First-principles data

* Ba2NiMoSe6 (space group Fm-3m): revTPSS magnetic moment per atom 0.18 Bohr magnetons per atom
* Mo3IrO8 (space group R-3), -1.6% biaxial strain in the (0001) plane: PBE magnetic moment per atom 0.37 Bohr magnetons per atom
* cubic CaRuO3: PBE (remark: doubtful) magnetic moment per atom 0.37 Bohr magnetons per atom
* VSnS4 (space group P-3m1), -2% [1-100] uniaxial strain: PBE+D3(BJ) magnetic moment per atom 0.17 Bohr magnetons per atom